Calculated properties

When rucklidgeite (PbBi2Te4) [R-3m] is calculated with r²SCAN+rVV10, the density is 7.78 g/cm³, the energy above competing phases is -2 meV/atom and the cohesive energy is 2.94 eV/atom. As measured, it has a density of 7.92 g/cm³ (trigonal).